We ran vdW-DF-cx on WMoTa₂Si₂C₆ (Cm, #8) and found that its density of states within about 0.4 eV of the Fermi level is 0.423 states/eV per atom.
When Pt₄TiZr₂Si₄ (Immm, #71) (uniaxial [010] strain of +2.4%) is calculated with r²SCAN, the density of states within about 0.4 eV of the Fermi level is 0.346 states/eV per atom, the energy relative to the unstrained cell is 6.613 meV/atom and the uniaxial stress, positive in tension is 5.466 GPa.